Q: What does the study of a magnetic slab (r2SCAN) give for Cu1 Mn1 S2 (No. 62)?
A: The bulk-to-surface increase in magnetic moment Δμ of the most strongly magnetic species is -0.04 Bohr magnetons.

Task: estimate the the study of a magnetic slab (r2SCAN) result for Li1 Mn2 Si1 (No. 216).
Answer: bulk-to-surface increase in magnetic moment Δμ of the most strongly magnetic species 0.33 Bohr magnetons

Q: What does the study of a magnetic slab (r2SCAN) give for HfTaMn2Co4Sb4 (I-4)?
A: The bulk-to-surface increase in magnetic moment Δμ of the most strongly magnetic species is 0.10 Bohr magnetons.

Task: estimate the the study of a magnetic slab (r2SCAN) result for Co6 Mn5 Si1 (No. 71).
Answer: bulk-to-surface increase in magnetic moment Δμ of the most strongly magnetic species 0.55 Bohr magnetons

Task: estimate the the study of a magnetic slab (r2SCAN) result for Co8 Mn4 Nb1 Sb8 Ta3 (No. 5).
Answer: bulk-to-surface increase in magnetic moment Δμ of the most strongly magnetic species -0.03 Bohr magnetons